crystal	space group	case	method	remark	result
Au6LiAg	Cmmm	+0.75% uniaxial strain along [010]	PBEsol	-	density of states within about 0.2 eV of the Fermi energy 0.263 states/eV per atom; strain energy per atom 0.149 meV/atom; axial stress under uniaxial loading (tensile positive) 0.480 GPa
Ti3NbC2N2	Cmmm	-	HISS	-	density of states within about 0.2 eV of the Fermi energy 0.276 states/eV per atom
Hf3AlN2	Immm	-	vdW-DF3-opt2	-	density of states within about 0.2 eV of the Fermi energy 0.298 states/eV per atom
PtPdNi4	F-43m	-	HSE06	-	density of states within about 0.2 eV of the Fermi energy 0.408 states/eV per atom; spin polarisation near the Fermi level -53.85 %; max. atomic spin moment m_s 0.888 μB
ZrTi3Si4	Cm	+2% uniaxial strain along [100]	r2SCAN+D3(BJ)	-	density of states within about 0.2 eV of the Fermi energy 0.347 states/eV per atom; strain energy per atom 3.173 meV/atom; axial stress under uniaxial loading (tensile positive) 3.364 GPa
NbPt2S5Se	P3m1	-	LDA	-	density of states within about 0.2 eV of the Fermi energy 0.277 states/eV per atom
Mo5IrAl2	P-4m2	-	HISS	-	density of states within about 0.2 eV of the Fermi energy 0.472 states/eV per atom
Sc3Pd2Ni	P4/mmm	-1% uniaxial strain along [110]	optB88-vdW	-	density of states within about 0.2 eV of the Fermi energy 0.645 states/eV per atom; strain energy per atom 0.475 meV/atom; axial stress under uniaxial loading (tensile positive) -1.138 GPa
Bi2N	I41/amd	-	BEEF-vdW	-	density of states within about 0.2 eV of the Fermi energy 0.389 states/eV per atom
SrZrPd2	P4/mmm	-1% biaxial strain in the (001) plane	rSCAN	-	density of states within about 0.2 eV of the Fermi energy 0.628 states/eV per atom; Fermi-surface average of v_F 4.277 10⁵ m/s
NbCrCo	Imma	-	PBEsol	-	density of states within about 0.2 eV of the Fermi energy 1.365 states/eV per atom
Cr2Ir	Cmcm	-	r2SCAN	-	density of states within about 0.2 eV of the Fermi energy 1.030 states/eV per atom
CoGe	Pnma	-2% biaxial strain in the (010) plane	LDA	-	density of states within about 0.2 eV of the Fermi energy 0.826 states/eV per atom
Hf3S2Se3Te	P3m1	-0.8% biaxial strain in the (0001) plane	TASK	-	density of states within about 0.2 eV of the Fermi energy 0.113 states/eV per atom
Co2NiRu5	I4/mmm	-	PBEsol	-	density of states within about 0.2 eV of the Fermi energy 1.288 states/eV per atom; spin polarisation near the Fermi level 4.72 %; max. atomic spin moment m_s 0.575 μB
V6PtCd	Pm-3	on the lattice of V6PtIn	r2SCAN	doubtful: the average over energy may be far from the value at the Fermi level itself, and can even change the other way	density of states within about 0.2 eV of the Fermi energy 1.269 states/eV per atom